| formula | case | theory | remark | result |
|---|---|---|---|---|
| clean (110) surface of NiAl | Ga atom (bonded to 3 C, and to Ni and 2 Al of the surface) of intact adsorbed GaEt3, coverage 1.08 per nm² | RPBE ΔSCF on r2SCAN+rVV10 geometries | not checked against measurements; at best metastable, as a reacted form is lower | core-level Ga 2p3/2 binding-energy shift (relative to Ga bonded to 3 C in gaseous GaEt3, after adding the adsorbate-free surface's work function) -2.02 eV |
| amorphous Si3N4 surface with 4.3 NH2 and 4.3 NH groups per nm² | Ga atom (bonded to 3 C, and to N of the surface) of intact adsorbed GaMe3, coverage 0.86 per nm² | r2SCAN ΔSCF on r2SCAN+rVV10 geometries | not checked against measurements; one small patch, and a learned potential made the glass; the surface is metastable, as it has a lower form | shift in gallium 2p3/2 core-electron binding energy (ΔCEBE) from Ga bonded to 3 C in the free Ga(CH₃)₃ molecule -2.92 eV; initial-state part of the Ga 2p3/2 shift (relative to Ga bonded to 3 C in gaseous GaMe3) -1.66 eV; final-state (screening) part of the Ga 2p3/2 shift (relative to Ga bonded to 3 C in gaseous GaMe3) -1.26 eV |
| pristine surface of amorphous InGaZnO4 | surface Ga atom (bonded to 4 O, and to Cl of the adsorbate; 2.1 Å below the adsorbate-free surface's top heavy atom) beside intact adsorbed HfCl4, coverage 0.86 per nm² | r2SCAN ΔSCF on r2SCAN+rVV10 geometries | its lab check passed, but had no case like this; one small patch, and a learned potential made the glass | ΔEB(Ga 2p3/2) relative to the substrate line 0.58 eV; initial-state Ga 2p3/2 chemical shift referenced to the substrate signal 0.41 eV; screening component of the substrate-referenced gallium 2p3/2 binding-energy shift 0.17 eV |
| bare Cu(111) surface | Ga atom (bonded to Cl, and to 3 Cu of the surface) of intact adsorbed GaCl, coverage 1.14 per nm² | PBEsol ΔSCF on r2SCAN+rVV10 geometries | not checked against measurements | Ga 2p3/2 core-level shift (CLS) from Ga bound to Cl in gas-phase GaCl after conversion to the vacuum scale by adding the adsorbate-free surface's work function -3.54 eV |
| bare GaAs(110) | surface Ga atom (bonded to 3 As, and to O of the adsorbate; 0.5 Å below the adsorbate-free surface's top heavy atom) beside intact adsorbed acetic acid, coverage 0.74 per nm² | r2SCAN ΔSCF on r2SCAN+rVV10 geometries | its lab check passed, but had no case like this | ΔEB(Ga 2p3/2) relative to the substrate line 0.19 eV; initial-state Ga 2p3/2 chemical shift referenced to the substrate signal -0.21 eV; screening component of the substrate-referenced gallium 2p3/2 binding-energy shift 0.40 eV |
| Si(100)-(2×1), with one OH and one H on each dimer, and every OH on the same side of the row | Ga atom (bonded to 3 C, and to O of the surface) of intact adsorbed GaEt3, coverage 0.85 per nm² | HSE06 ΔSCF on r2SCAN+rVV10 geometries | not checked against measurements | core-level Ga 2p3/2 binding-energy shift (relative to Ga bonded to 3 C in gaseous GaEt3) -2.12 eV |
| bare Mo(110) surface | Ga atom (bonded to 3 C, and to 3 Mo of the surface) of intact adsorbed GaMe3, coverage 0.89 per nm² | PBEsol ΔSCF on r2SCAN+rVV10 geometries | not checked against measurements; at best metastable, as a reacted form is lower | core-level Ga 2p3/2 binding-energy shift (relative to Ga bonded to 3 C in gaseous GaMe3, after adding the adsorbate-free surface's work function) -2.23 eV |
| clean (110) surface of RuAl | Ga atom (bonded to 3 C, and to 2 Ru and Al of the surface) of intact adsorbed GaMe3, coverage 1.00 per nm² | PBEsol ΔSCF on r2SCAN+rVV10 geometries | not checked against measurements; at best metastable, as a reacted form is lower | core-level Ga 2p3/2 binding-energy shift (relative to Ga bonded to 3 C in gaseous GaMe3, after adding the adsorbate-free surface's work function) -2.13 eV |
| amorphous Al2O3 with 7.2 F atoms/nm² | Ga atom (in C2H6Ga; bonded to 2 C, and to F of the surface) of reacted GaMe3 (split into C2H6Ga (on F) and CH3 (on Al)), coverage 0.90 per nm² | HSE06 ΔSCF on r2SCAN+rVV10 geometries | not checked against measurements; one small patch, and a learned potential made the glass; the surface is metastable, as it has a lower form; other products may be lower | shift in gallium 2p3/2 core-electron binding energy (ΔCEBE) from Ga bonded to 3 C in the free Ga(CH₃)₃ molecule 2.47 eV |
| amorphous SiO2 with 4.1 OH per nm² | Ga atom (bonded to 3 O of the surface) of the adsorbed product of the step O-H* + (O)2GaEt* → (O)3Ga* + C2H6 (earlier: GaEt3 binds at O-H and loses Et as C2H6, then the grafted group loses Et as C2H6 to another O-H), coverage 0.69 per nm² | PBEsol ΔSCF on r2SCAN+rVV10 geometries | not checked against measurements; one small patch, and a learned potential made the glass; the surface is metastable, as it has a lower form; the product may have lower forms | core-level Ga 2p3/2 binding-energy shift (relative to Ga bonded to 3 C in gaseous GaEt3) 2.36 eV |
| hydroxylated β-Ga2O3(010) (5.8 terminal OH/nm², 5.8 bridging OH/nm²) | surface Ga atom (bonded to 4 O, and to S of the adsorbate; 1.9 Å below the adsorbate-free surface's top heavy atom) beside the adsorbed product of the step OH* + EtSH → SEt* + H2O, coverage 0.73 per nm² | r2SCAN ΔSCF on r2SCAN+rVV10 geometries | its lab check passed, but had no case like this; the product may have lower forms | ΔEB(Ga 2p3/2) relative to the substrate line 0.02 eV; initial-state Ga 2p3/2 chemical shift referenced to the substrate signal 0.24 eV; screening component of the substrate-referenced gallium 2p3/2 binding-energy shift -0.22 eV |
| bare Ru(0001) surface | Ga atom (bonded to 3 C, and to 3 Ru of the surface) of intact adsorbed GaMe3, coverage 0.99 per nm² | r2SCAN ΔSCF on r2SCAN+rVV10 geometries | not checked against measurements; at best metastable, as a reacted form is lower | core-level Ga 2p3/2 binding-energy shift (relative to Ga bonded to 3 C in gaseous GaMe3, after adding the adsorbate-free surface's work function) -1.91 eV; initial-state part of the Ga 2p3/2 shift (relative to Ga bonded to 3 C in gaseous GaMe3, after adding the adsorbate-free surface's work function) 1.13 eV; final-state (screening) part of the Ga 2p3/2 shift (relative to Ga bonded to 3 C in gaseous GaMe3, after adding the adsorbate-free surface's work function) -3.04 eV |
| clean (10-10) surface of GaN | surface Ga atom (bonded to 3 N, and to In of the adsorbate; 0.1 Å above the adsorbate-free surface's top heavy atom) beside reacted InMe3 (split into CH3In (on Ga and N), CH3 (on N) and CH3 (on Ga)), coverage 1.01 per nm² | HSE06 ΔSCF on r2SCAN+rVV10 geometries | its lab check passed, but had no case like this; other products may be lower | ΔEB(Ga 2p3/2) relative to the substrate line 0.25 eV |
| clean (110) surface of GaSb | surface Ga atom (bonded to 3 Sb; 0.8 Å below the surface's top heavy atom; one of 6 alike) | r2SCAN ΔSCF on r2SCAN+rVV10 geometries | the substrate's Ga line converged slowly; less sure, as electrons probably drifted into a level that the hole pulls down | ΔEB(Ga 2p3/2) relative to the substrate line 0.27 eV; screening component of the substrate-referenced gallium 2p3/2 binding-energy shift 0.12 eV |
| bare Rh(111) surface | Ga atom (in C2H5Ga; bonded to C, and to 3 Rh of the surface) of reacted GaEt3 (split into C2H5Ga (on Rh) and 2 × C2H5 (on Rh)), coverage 1.01 per nm² | PBEsol ΔSCF on r2SCAN+rVV10 geometries | not checked against measurements; other products may be lower | core-level Ga 2p3/2 binding-energy shift (relative to Ga bonded to 3 C in gaseous GaEt3, after adding the adsorbate-free surface's work function) -1.32 eV |
| bare Ge(100), with buckled dimers (p(2×2)) | Ga atom (in C2H6Ga; bonded to 2 C, and to Ge of the surface) of reacted GaMe3 (split into C2H6Ga (on Ge) and CH3 (on Ge)), coverage 0.78 per nm² | HSE06 ΔSCF on r2SCAN+rVV10 geometries | not checked against measurements; other products may be lower | shift in gallium 2p3/2 core-electron binding energy (ΔCEBE) from Ga bonded to 3 C in the free Ga(CH₃)₃ molecule -1.36 eV |
| bare Ir(111) surface | Ga atom (in CH3Ga; bonded to C, and to 3 Ir of the surface) of reacted GaMe3 (split into CH3Ga (on Ir) and 2 × CH3 (on Ir)), coverage 0.98 per nm² | r2SCAN ΔSCF on r2SCAN+rVV10 geometries | not checked against measurements; other products may be lower | core-level Ga 2p3/2 binding-energy shift (relative to Ga bonded to 3 C in gaseous GaMe3, after adding the adsorbate-free surface's work function) -1.49 eV; initial-state part of the Ga 2p3/2 shift (relative to Ga bonded to 3 C in gaseous GaMe3, after adding the adsorbate-free surface's work function) 1.75 eV; final-state (screening) part of the Ga 2p3/2 shift (relative to Ga bonded to 3 C in gaseous GaMe3, after adding the adsorbate-free surface's work function) -3.24 eV |
| gaseous triisopropylgallium (Ga(iPr)3) | Ga atom (bonded to 3 C), isolated molecule | RPBE ΔSCF on r2SCAN+rVV10 geometries | its lab check passed, but lacked some of these elements | shift in gallium 2p3/2 core-electron binding energy (ΔCEBE) from Ga bonded to 3 C in the free Ga(CH₃)₃ molecule -0.62 eV |